clean (001) surface of anatase TiO₂ with 7.0 O nm⁻² exchanged for Br at a ratio of 2 Br per O, 1.28 nm^2 surface supercell / rev-vdW-DF2//r2SCAN+rVV10 (remark: a rebuilt layer, which a real surface needn't reach; the starting surface has a lower form) / vacuum potential energy step change from the unmodified surface, relative to the deep-slab potential: 0.77 eV
O-covered InP(110) at a coverage of 8.2 O atoms/nm², starting from the clean surface, 1.47 nm^2 surface supercell / r2SCAN+rVV10 (remark: a rebuilt layer, which a real surface needn't reach; this method missed its lab check on level shifts) / vacuum potential energy step change from the unmodified surface, relative to the deep-slab potential: 0.17 eV